DFT results

crystal & space group & theory & average electron effective mass [m0] \\
\hline
K$_3$LiPtO$_4$ & C2/c, no. 15 & r2SCAN & 22.00 \\